With GGA-PBEsol, we obtain for MoP2 (space group C2/m) an average Mo-site bond length (8 nearest neighbors) of 2.509 Å.